First-principles data

1. GeH3Cl in Cmc21: r²SCAN+rVV10 (remark: doubtful) hole conductivity effective mass (directional harmonic mean) 1.604 m0
2. delafossite LaCuO2 in R-3m: DFT-PBEsol (remark: doubtful) hole conductivity effective mass (directional harmonic mean) 1.943 m0